Calculated properties

## BiTlRb$_{2}$ (space group P2$_{1}$/m)
HSE06 results
theoretical band gap: 0.6 eV